LaEuCuO4 (I4mm); r²SCAN+U; quadrupole coupling size (Cu): 30.5 MHz; highest NQR line (Cu): 15.2 MHz
Ca2MnRh4Sb3 (P-4m2); DFT (r2SCAN); quadrupole coupling size (Mn): 15.9 MHz; highest NQR line (Mn): 4.78 MHz
GdCoGe (Pnma); DFT (r2SCAN); quadrupole coupling size (Co): 50.0 MHz; highest NQR line (Co): 9.99 MHz; field gradient Vzz (Ge): -3.76 ×10²¹ V/m²; field gradient's asymmetry (Ge): 0.51; quadrupole coupling size (Ge): 17.8 MHz; highest NQR line (Ge): 2.91 MHz
CsRb2KBr4 (P2/m); r²SCAN+rVV10; quadrupole coupling size (K): 0.449 MHz; highest NQR line (K): 0.229 MHz
Cu(BF4)F (P4/n); r²SCAN+U; quadrupole coupling size (B): 0.135 MHz; highest NQR line (B): 0.068 MHz
Ba2CaGa2As4 (C2/m); r²SCAN+rVV10; quadrupole coupling size (Ca): 3.76 MHz; highest NQR line (Ca): 0.805 MHz; field gradient Vzz (Ga): -5.04 ×10²¹ V/m²; field gradient's asymmetry (Ga): 0.47; quadrupole coupling size (Ga): 20.9 MHz; highest NQR line (Ga): 10.8 MHz
MnVBr4 (P2/m); r²SCAN+U+rVV10; quadrupole coupling size (V): 0.151 MHz; highest NQR line (V): 0.031 MHz
La3GaSb (P21/m); r²SCAN+rVV10; quadrupole coupling size (Sb): 38.7 MHz; highest NQR line (Sb): 10.3 MHz
SrLaAuO3 (Cmcm); DFT (r2SCAN); quadrupole coupling size (La): 113 MHz; highest NQR line (La): 23.0 MHz
CaZrCl6 (C2/m); r²SCAN+rVV10; quadrupole coupling size (Zr): 4.94 MHz; highest NQR line (Zr): 1.47 MHz
CaMgPt2Ga4 (Amm2); DFT (r2SCAN); quadrupole coupling size (Mg): 8.76 MHz; highest NQR line (Mg): 2.35 MHz
CaMgSc4O8 (R3m); DFT (r2SCAN); quadrupole coupling size (Mg): 3.02 MHz; highest NQR line (Mg): 0.905 MHz